{"compound": "BaLi2S2", "space_group": "P-3m1", "method": "PBEsol", "lowest optical phonon at the zone centre (negative if imaginary) [cm⁻¹]": 128.2, "mean electronic relative permittivity": 4.615, "long-wavelength refractive index (mean over directions)": 2.148, "birefringence (extraordinary less ordinary index)": -0.011}
{"compound": "cubic perovskite barium germanate", "space_group": "Pm-3m", "system": "under an applied pressure of 8 GPa", "method": "HSE06", "calculated smallest direct gap [eV]": 1.019}
{"compound": "Zr2Ni2GeSi3", "space_group": "Pm", "method": "PBEsol", "density of states within about 0.2 eV of the Fermi level [states/eV per atom]": 0.558}
{"compound": "Na3AuO", "space_group": "Pm-3m", "method": "PBE", "volume [Å³ per atom]": 19.7}